According to r2SCAN, quasi-harmonic to first order, Mg3VO4 (#166) has a r²SCAN orientation-averaged coefficient of linear thermal expansion at 300 K of 9.4 10⁻⁶/K, a mean αL (r²SCAN, 300–1000 K) of 11.6 10⁻⁶/K, a mode-averaged Grüneisen parameter at 300 K calculated with the r²SCAN functional of 1.44 and a constant-volume thermal pressure coefficient at 300 K from the r2SCAN functional of 4.67 MPa/K.

At the r2SCAN meta-GGA level, GdAgZnP2 (#156) shows a volumetric mass density of 6.66 g/cm3, an E_compound − E_competing phases of 55 meV/atom and an energy of cohesion of 3.82 eV/atom.

At the r2SCAN meta-GGA level, Er2Rh3Ge (#166) (element: H) shows a mean binding energy of the H atoms taken up on filling of 0.19 eV.

At the r2SCAN+rVV10 level, hexagonal RbMnCl3 shows a volumetric mass density of 3.24 g/cm3, an E_compound − E_competing phases of -12 meV/atom and an energy of cohesion of 3.63 eV/atom. Experimentally, it has a density of 3.11 g/cm³ (hexagonal, single crystal).

At the r2SCAN+U level, Fe9Si3O16 (#6) shows a maximum local magnetic moment of 3.89 μB, a saturation magnetization of 0.00 T and an energy gain of the FM state over the most stable alternative spin configuration of -69 meV per magnetic atom.

At the r2SCAN meta-GGA level, CaH(NH2) (#14) shows a calculated lowest direct bandgap of 4.07 eV.

According to r2SCAN+U, CuSc2TiO6 (#14) has a volumetric mass density of 4.78 g/cm3 and an E_compound − E_competing phases of 59 meV/atom.

According to r2SCAN meta-GGA, KKrTeF7 (Cmcm) has a formation energy from the elements of -2.1 eV/atom.

At the r2SCAN+U+rVV10 level, MnVBr6 (C2) (remark: the magnetic order is undecided) shows a magnetic moment of 0.8 μB per atom.

At the r2SCAN meta-GGA level, Pd2TeO6 (#149) shows an energy gain of the FM state over the most stable alternative spin configuration of -51 meV per magnetic atom.

According to r2SCAN meta-GGA, Nd2(O2)3 (#167) has a volumetric mass density of 6.13 g/cm3 and an E_compound − E_competing phases of 129 meV/atom.

At the DFT (PBE) level, Li4Zn3O5 (#119) shows a magnetic moment of 0.0 μB per atom.

At the r2SCAN meta-GGA level, ErPdB4 (#139) shows a volumetric mass density of 8.09 g/cm3, an E_compound − E_competing phases of 42 meV/atom and a Fermi-level density of states of 0.21 per eV per atom.

At the r2SCAN meta-GGA level, Mg3MnO4 (Pm-3m) shows a V/N of 10 Å³ per atom.

According to DFT (PBE), Sr2ZnP2 (#36) has a magnetic moment of 0.0 μB per atom.

At the r2SCAN+rVV10 level, Li2MnSe2 (#31) shows a maximum local magnetic moment of 4.24 μB, a saturation magnetization of 0.00 T and an energy gain of the FM state over the most stable alternative spin configuration of -84 meV per magnetic atom.